First-principles data

Task: estimate the PBE0-D3(BJ)//ωB97X-D3(BJ) result for the gas-phase dissociation Si(OMe)3(dmae) → Si(OMe)3 + dmae (dmae: 2-dimethylaminoethoxo) (remark: not checked against measurements).
Answer: D_0 4.96 eV

Q: What does DFT (r2SCAN) give for the bcc W Σ3 (112)[1-10] coherent twin boundary with Mg at the boundary (W-site substitution, solute areal density 1.36 nm⁻²)?
A: The shortest magnesium-tungsten distance is 2.73 Å, the q_Bader(Mg solute) is 1.58 e and the solute-induced expansion normal to the boundary (relative to the clean boundary) is 0.00 Å.

Task: estimate the hybrid DFT (HSE06) result for a P vacancy near the interface between Al2O3 and In-terminated InP(001) (1.9 Å into the InP from interface 2, the lower cation-terminated (001) face of InP against Al2O3, at a site bonded to 4 In) (remark: one site in one model; the defect moves or rebonds away from this site).
Answer: total spin magnetization in charge state +2 1 μ_B, shortest distance between In atoms on opposite sides of the vacancy, charge state +2 3.53 Å and largest atomic Hirshfeld spin population, on In, charge state +2 0.39 μ_B

Q: What does r2SCAN+rVV10 give for the reaction SiCl3* → SiCl2* + Cl* (further dissociation; following Si2Cl6 → SiCl3* + SiCl3*; the grafted Si is bonded to one O of the surface; SiCl3 = trichlorosilyl) on bare monoclinic HfO2(-111) (1.31 nm² cell)?
A: The Cl-Hf bond length of the newly formed bond in the product is 2.78 Å and the Si-O bond length of the newly formed bond in the product is 1.62 Å.

Task: estimate the DFT (r2SCAN) result for the Cu(111)/bcc Ta(110) CSL heterointerface containing Ca (area per solute 0.78 nm², surface cell ratio 14:10, relative rotation 10.2°, residual Ta strain 3.1% / -2.7%) (remark: not checked against measurements; an idealized interface, with no sites tried inside the Ta; the conductor would break within itself first).
Answer: ΔE_seg at the Ta fracture surface, referenced to the substitutional solute in bulk Cu (< 0 favors segregation) -2.44 eV

Q: What does PBE0-D3(BJ)/SMD//B3LYP-D4 give for the acid hydrolysis of the Si–Br bond in Si(SiH3)3–Br (a cluster model of halogen-etched silicon) by H3O⁺ in aqueous solution (no added explicit waters, c(etchant) = 1 mol dm⁻³, adduct-free direct pathway) (remark: this method missed its lab check; with so few waters the barrier may be far off)?
A: The ΔG‡ at 25 °C (maximum rise in G from the reactants or any prior minimum) is 195.8 kJ/mol and the common logarithm of the transition-state theory (TST) rate per bond per second in 1 molar etchant at 25 °C is -21.5.

Q: What does PBEsol ΔSCF on r2SCAN+rVV10 geometries give for an O atom (in HO4Ru; bonded to Ru) of reacted RuO4 (turned into HO4Ru (with H from the slab, on Ge)) on (2×1)-reconstructed Ge(100) surface with one Ge–OH and one Ge–H per dimer, all Ge–OH on the same side of the row (surface coverage 0.78 nm⁻²) (remark: not checked against measurements; other products may be lower; less sure, as electrons probably drifted into a level that the hole pulls down)?
A: The O 1s binding energy shift relative to O bonded to Ru in gas-phase RuO4 is -4.00 eV.

Q: What does LAK on r2SCAN geometries give for a Zn atom (bonded to 4 O; 3.51 Å from the defect) at interstitial H (charge -1; as H on metal; nearest metals Ga at 1.6 Å, Ga at 2.0 Å, Ga at 2.9 Å, In at 3.0 Å and Zn at 3.3 Å) in amorphous oxide with a metal composition of In:Ga:Zn = 1:3:6 (remark: such values missed their lab check; a learned potential made the glass; usually not the lowest form at this charge)?
A: The C_Q(⁶⁷Zn) is 26.7 MHz.

Q: What does PBEsol ΔSCF on r2SCAN geometries give for an Al atom (bonded to 3 O at 1.81 to 1.83 Å and 1 Mo at 2.70 Å; 2.3 Å into the amorphous Al2O3 from the electrode's outer plane) in a stack of Mo(110)/amorphous Al2O3/Mo(110) stack (remark: atoms' shifts narrowly missed their lab check; one small model of the interface; the stack has a lower, rebuilt form; the oxide's binding energies are probably too high)?
A: The Al 2p XPS peak position in binding energy (EF = 0, calibrated to one measured peak) is 74.04 eV.

Q: What does r2SCAN+rVV10 give for the etch reaction LiF(s) + Hdmae(g) → Li(dmae)(g) + HF(g) (dmae = 2-dimethylaminoethoxide) of bulk LiF [Fm-3m]?
A: The overall energy of reaction per atom etched is 3.35 eV.

Q: What does transition-state theory on rev-vdW-DF2//r2SCAN+rVV10 give for the reaction O-Co(iPr-amd)* + HCOOH → O-Co(O2CH)* + HiPr-amd (co-reactant's ligand exchange; following O-H* + Co(iPr-amd)2 → O-Co(iPr-amd)* + HiPr-amd; the grafted Co is bonded to one O and one OH of the surface; iPr-amd = N,N'-diisopropylacetamidinato) on α-cristobalite SiO2(101) surface with a single-silanol density of 4.9 nm⁻² (cell cross-section 1.63 nm² parallel to the surface) (remark: r2SCAN+rVV10 missed its lab check on barriers; a lower path may exist; the products lie above the transition state; the reference surface isn't in its lowest form; the reference surface relaxed to a lower form)?
A: The log10 of the rate coefficient in s⁻¹ for crossing the barrier out of the adsorbed state at 100 °C is 10.4, the log10 of the rate coefficient in s⁻¹ for crossing the barrier out of the adsorbed state at 200 °C is 11.0, the log10 of the rate coefficient in s⁻¹ for crossing the barrier out of the adsorbed state at 300 °C is 11.4 and the log10 of the rate coefficient in s⁻¹ for crossing the barrier out of the adsorbed state at 400 °C is 11.7.

Task: estimate the rev-vdW-DF2 result for (CH3)3CNH2 adsorbed on Mo(110) with a precoverage of 3.6 N(CH3)2 nm⁻² (1.12 nm² of surface per periodic cell) (remark: the layer rearranges into a higher form than its reference, and a lower one may exist).
Answer: adsorbate net charge from Bader charge analysis -0.02 e, change in work function due to adsorption -0.36 eV and highest harmonic vibrational frequency of the adsorbate 3345 cm^-1

Task: estimate the B3LYP-D4/C-PCM result for the first transition state in the aqueous cleavage of the Si-O bond of SiF3-OGa(OH)2(H2O) (a cluster model of a silicate of Ga) by water (helped by H3PO4) (3 further explicit waters, etchant at 1 mol/L, associative path; at this point: Si-O forms).
Answer: Si-O bond distance (bond to the leaving group) 1.590 Å, absolute value of the imaginary frequency 140 cm^-1, Si···O distance for the bond being formed 2.278 Å and angle between the incoming and leaving groups at the reaction center 88 degrees

Task: estimate the HISS result for an As DB [one Al, one Ga, one In back-bonded] near the Al2O3/As-terminated In0.5Ga0.5As(001) interface (1.0 Å into the In0.5Ga0.5As from interface 2, the lower As-terminated (001) face of In0.5Ga0.5As against Al2O3, total charge -1, reaction: As-H → bare As + H in a nearby bond) (remark: one path at one site in one model; the bonds that change differ from those named; not checked against measurements).
Answer: energy of the initial state relative to the neutral passivated site alone and an electron at the conduction edge of In0.5Ga0.5As 0.35 eV, energy of the transition state relative to the neutral passivated site alone and an electron at the conduction edge of In0.5Ga0.5As 1.31 eV and energy of the final state relative to the neutral passivated site alone and an electron at the conduction edge of In0.5Ga0.5As 0.43 eV

Task: estimate the B3LYP-D4/C-PCM result for the third intermediate in the aqueous cleavage of the Si-C bond of SiF3-CH2SiH3 (a cluster model of SiC or SiCO) by NH2O⁻ (3 further explicit waters, etchant at 1 mol/L, associative path; at this point: adduct).
Answer: Si-C bond distance (bond to the leaving group) 1.916 Å

Task: estimate the r2SCAN-D4//ωB97X-D3(BJ) result for Pt(CH3)2(CO)2 + SiCl(CH3)3 → Pt(CH3)Cl(CO)2 + Si(CH3)4 (gas-phase ligand exchange) (remark: not checked against measurements).
Answer: H(products) − H(reactants) at 298 K 11.8 kJ/mol